DFT results

HSE06 gives the point defect In_{Ga} in AgCuGa (P-6m2, #187) (substitution level 1/12) (remark: doubtful) a density of states N(E) averaged over approximately E_F ± 0.4 eV of 0.243 states/eV per atom.

HSEsol gives TiAlN (I-4m2) (remark: doubtful: the average over energy may be far from the value at the Fermi level itself, and can even change the other way) a density of states N(E) averaged over approximately E_F ± 0.4 eV of 0.401 states/eV per atom.

HSE06 gives the point defect Ta_{Hf} in MgHfZrZn (P4mm, #99) (substitution level 1/8) a density of states N(E) averaged over approximately E_F ± 0.4 eV of 0.582 states/eV per atom.

HSE06 predicts that the neutral point defect Pd_{Sr} in SrPdIn (P31m, #157) (27 atoms per supercell) has a density of states N(E) averaged over approximately E_F ± 0.4 eV of 0.416 states/eV per atom.

r2SCAN predicts that the point defect Hf_{Zr} in YZr2Zn9 (C2/m, #12) (substitution level 1/6) has a density of states N(E) averaged over approximately E_F ± 0.4 eV of 0.619 states/eV per atom.

PBEsol predicts that the neutral point defect Ag_{Ru} (next to 2 Co, 4 Nb and 6 Ru) in Nb3Ru5Co2Ag2 (Pm, #6) (24 atoms per supercell) has a density of states N(E) averaged over approximately E_F ± 0.4 eV of 0.821 states/eV per atom, an electron spin polarization in an energy window around E_F of -5.15 %, a total magnetic moment per cell of 1.222 μB and a maximum site-projected spin moment of 0.496 μB.

LDA gives La3ZnO (Imma) a density of states N(E) averaged over approximately E_F ± 0.4 eV of 0.684 states/eV per atom.

PBEsol gives a neutral O interstitial in Mg5AgZn2 (Fmmm) (32-atom cell) a density of states N(E) averaged over approximately E_F ± 0.4 eV of 0.309 states/eV per atom.

rev-vdW-DF2 predicts that the point defect Sn_{Cd} in Ba2Cd (I4/mmm, #139) (substitution level 1/9) has a density of states N(E) averaged over approximately E_F ± 0.4 eV of 0.953 states/eV per atom.

r2SCAN+rVV10 predicts that the point defect Ti_{Mn} in Cu2Sb-type MnAlGe (P4/nmm, #129) (substitution level 1/8) has a density of states N(E) averaged over approximately E_F ± 0.4 eV of 0.327 states/eV per atom, an electron spin polarization in an energy window around E_F of 24.54 %, a total magnetic moment per cell of 16.6 μB and a maximum site-projected spin moment of 2.761 μB.

r2SCAN gives the point defect Nb_{Co} in C15 TaCo2 (substitution level 1/16) a density of states N(E) averaged over approximately E_F ± 0.4 eV of 1.031 states/eV per atom, an electron spin polarization in an energy window around E_F of -1.91 %, a total magnetic moment per cell of 23.9 μB and a maximum site-projected spin moment of 1.561 μB.

r2SCAN predicts that the neutral point defect Al_{S} in Zr3AlS (Cmcm, #63) (30 atoms per supercell) has a density of states N(E) averaged over approximately E_F ± 0.4 eV of 0.633 states/eV per atom.

SCAN gives Ca4Ru4BC3 (I4mm, #107) a density of states N(E) averaged over approximately E_F ± 0.4 eV of 0.497 states/eV per atom.

vdW-DF-C09 gives the neutral point defect V_{Ir} in Zr4IrPt (P4/mcc, #124) (24 atoms per supercell) (remark: doubtful: the average over energy may be far from the value at the Fermi level itself, and can even change the other way) a density of states N(E) averaged over approximately E_F ± 0.4 eV of 1.251 states/eV per atom.

BEEF-vdW predicts that the point defect Zn_{Ga} in L12 Fe3Ga (substitution level 1/8) has a density of states N(E) averaged over approximately E_F ± 0.4 eV of 0.639 states/eV per atom, an electron spin polarization in an energy window around E_F of -43.81 %, a total magnetic moment per cell of 56.58 μB and a maximum site-projected spin moment of 2.426 μB.

r2SCAN+rVV10 gives a neutral C vacancy (next to 1 C) in YC2 (C2/m) (24-atom cell) a density of states N(E) averaged over approximately E_F ± 0.4 eV of 0.166 states/eV per atom.

HISS gives Ga substituting for Sn in Ca4SnP (P4/mmm) (1 in 4) a density of states N(E) averaged over approximately E_F ± 0.4 eV of 0.298 states/eV per atom.

r2SCAN predicts that the point defect As_{N} (site 3 of 3) in Hf3ZrN3 (R3m, #160) (substitution level 1/12) has a density of states N(E) averaged over approximately E_F ± 0.4 eV of 0.404 states/eV per atom.

MS-B86bl predicts that the neutral point defect V_{In} in Hf3Fe2In (P4/mmm, #123) (24 atoms per supercell) has a density of states N(E) averaged over approximately E_F ± 0.4 eV of 0.639 states/eV per atom.

SOGGA predicts that the point defect Nb_{Ti} in MoSi2-type Ti2Pd (substitution level 1/18) has a density of states N(E) averaged over approximately E_F ± 0.4 eV of 0.807 states/eV per atom.

PBEsol gives the point defect Mg_{Cr} (4-fold site) in Cr23C6 (Fm-3m, #225) (substitution level 1/23) a density of states N(E) averaged over approximately E_F ± 0.4 eV of 0.879 states/eV per atom.

HSE12s predicts that AuCu3Al2 (I41/amd) has a density of states N(E) averaged over approximately E_F ± 0.4 eV of 0.194 states/eV per atom.

optB88-vdW predicts that the neutral point defect V_{Zr} (site 1 of 3) in Zr2S3 (C2/m, #12) (30 atoms per supercell) has a density of states N(E) averaged over approximately E_F ± 0.4 eV of 0.372 states/eV per atom.

PBEsol predicts that the point defect Fe_{Ir} in Ir4Cu3O12 (Im-3, #204) (substitution level 1/8) has a density of states N(E) averaged over approximately E_F ± 0.4 eV of 0.669 states/eV per atom, an electron spin polarization in an energy window around E_F of 6.71 %, a total magnetic moment per cell of 6.85 μB and a maximum site-projected spin moment of 2.929 μB.